According to PET-MAD-S 1.6 (machine-learned potential), Ga3Al3As2Sb4 (space group P3m1, No. 156) has a GH of 31.01 GPa, an aggregate Young's modulus Y (VRH) of 78.08 GPa, an elastic modulus C11 of 97.07 GPa, an elastic modulus C12 of 35.25 GPa, an elastic modulus C13 of 25.54 GPa and an elastic modulus C33 of 120.1 GPa.